Crystal; Space group; Case; Functional; Remark; Result
Mo5Sn intermetallic; Cmmm, orthorhombic; -; SCAN; -; density of states N(E) averaged over approximately EF ± 0.4 eV 0.795 states/eV per atom
CoWGe2Si2; P4/mmm, tetragonal; neutral antisite W on the Ge sublattice (W_Ge), 24-atom cell; r2SCAN+SOC; -; density of states N(E) averaged over approximately EF ± 0.4 eV 0.321 states/eV per atom
KCuF3 (potassium copper fluoride); Pm-3m, cubic; -; HISS; -; density of states N(E) averaged over approximately EF ± 0.4 eV 0.272 states/eV per atom
ZrTi6Sn4 intermetallic; R-3m, rhombohedral; -; DFT-HSE06; -; density of states N(E) averaged over approximately EF ± 0.4 eV 0.721 states/eV per atom
Pt2NiCu9 intermetallic; P-3m1, trigonal; -; DFT-HSE06; -; density of states N(E) averaged over approximately EF ± 0.4 eV 0.289 states/eV per atom
strontium chromium arsenide SrCr2As2; I4/mmm, tetragonal; neutral vacant As site (Vac_As), 25-atom cell; DFT-PBEsol; "not the ground state; doubtful"; "density of states N(E) averaged over approximately EF ± 0.4 eV 0.814 states/eV per atom; near-EF spin polarization 6.93 %; total spin magnetic moment of the cell 12.86 μ_B; highest spin moment of any atom 2.653 μ_B"
La3Pd; Pnma; -; DFT-PBEsol; -; "density of states N(E) averaged over approximately EF ± 0.4 eV 1.254 states/eV per atom; G_VRH 15.69 GPa; Young's modulus (Voigt–Reuss–Hill average) 41.45 GPa; Poisson's ratio (Hill) 0.321; polycrystalline P-wave velocity 2.876 km/s; vt (polycrystal) 1.476 km/s"
D022 VAl3; I4/mmm; Hg substituting for Al (site 2 of 2), 1 in 27; HISS; -; density of states N(E) averaged over approximately EF ± 0.4 eV 0.234 states/eV per atom